{"compound": "tetragonal Ta", "space_group": "#136", "system": "migration of the Ni interstitial", "method": "PBEsol on r2SCAN geometries", "remark": "the same calculation in r2SCAN missed its lab check; a lower path may be missing", "energy of the highest saddle above the substitutional guest [eV]": 2.86}